With HISS, we obtain for (V_O + F) near the interface of GaN(0001) with overlying HfO₂ (0.8 Å into the amorphous HfO2 from interface 1, the Ga face, (0001), of GaN against HfO2) (remark: one site in one model; includes a wider rearrangement of the stack; a lower structure may be missing; not checked against measurements) a ΔE(passivation) with F₂ molecules as the source or sink of atoms, for ε_F at midgap in GaN (negative values exothermic) of -5.64 eV and a reaction energy for defect + HF → passivated defect + 1/2 H₂ (negative if exothermic), Fermi level at midgap of GaN of -2.60 eV.
With hybrid DFT (HSE06), we obtain for a Si dangling bond (backed by three Si) with added F near the interface of HfO2/SiO2 on Si(001) (0.6 Å into the Si from interface 1, the upper (001) face of Si against SiO2) (remark: one site in one model; the site was built around H, so may be tight; a lower structure may be missing; not checked against measurements) a passivation reaction energy referenced to molecular F₂ (E_F at Si mid-gap, negative = exothermic) of -4.88 eV and a ΔE_pass (from HF, 1/2 H₂ released, E_F at Si midgap, negative if exothermic) of -1.97 eV.
Calculations on near-interfacial V_O defect with one F atom added, a-Al₂O₃ on a-SiO₂ (0.5 Å into the amorphous SiO2 from interface 1) with HISS (remark: one site in one model; includes a wider rearrangement of the stack; not checked against measurements) yield a passivation reaction energy at the midgap Fermi level of amorphous Al₂O₃, chemical potential set by F₂ molecules (negative if exothermic) of -5.63 eV and a DFT reaction energy of HF passivation with 1/2 H₂ by-product, E_F at mid-gap in amorphous Al₂O₃ (negative values exothermic) of -2.59 eV.
Calculations on a nitrogen dangling bond with two Ga neighbours and one Al neighbour plus an added F atom, near the interface of Si₃N₄ grown on the polar faces of Al₀.₂₅Ga₀.₇₅N (1.1 Å into the Al0.25Ga0.75N from interface 2, the N face, (000-1), of Al0.25Ga0.75N against Si3N4) with HISS (remark: one site in one model; the site was built around H, so may be tight; a lower structure may be missing; the passivant doesn't stay bonded at the defect; the defect moves or rebonds away from this site; not checked against measurements) yield a ΔE(passivation) with F₂ molecules as the source or sink of atoms, for ε_F at midgap in Al₀.₂₅Ga₀.₇₅N (negative values exothermic) of -1.65 eV and a reaction energy for defect + HF → passivated defect + 1/2 H₂ (negative if exothermic), Fermi level at midgap of Al₀.₂₅Ga₀.₇₅N of 1.39 eV.